Compound & System & Functional & Remark & Fermi level above the amorphous InGaZnO$_4$ VBM at which charge states +1 and -1 have equal formation energy [eV] & E$_{CBM}$(a-InGaZnO$_4$) − ε(+1/-1) [eV] & Fermi level above the amorphous SiO$_2$ VBM at which charge states +1 and -1 have equal formation energy [eV] & E$_{CBM}$(a-SiO$_2$) − ε(+1/-1) [eV] \\
\hline
substitutional gallium (Ga_Si) near the interface in an amorphous SiO$_2$-on-InGaZnO$_4$ stack, both layers amorphous & at a depth of 5.7 Å in amorphous SiO$_2$ from interface 2, 4-fold coordinated by O & HSE06 hybrid DFT & one site in one model; involves a charge at which the stack's own anions bond to each other; this method missed its lab check & 1.19 & 1.43 & 1.97 & 5.50 \\